| Compound | Symmetry | Method | Transverse acoustic velocity v_T in polycrystalline form [km s⁻¹] | θ_D from elastic constants [K] |
|---|---|---|---|---|
| tetragonal ordered AlAs₀.₅Sb₀.₅ | P4̄m2 | PBE+D3(BJ) | 2.907 | 325.7 |
| trigonal Al₃As₂Sb | P3m1 | DFT-LDA | 3.018 | 345.3 |